DFT results

| Compound | Symmetry | Functional | a-axis length [Å] | Cell parameter along the b axis [Å] | Cell length c [Å] |
|---|---|---|---|---|---|
| orthorhombic Ca5MgGa2 | No. 69 | r²SCAN | 11.45 | 11.45 | 15.48 |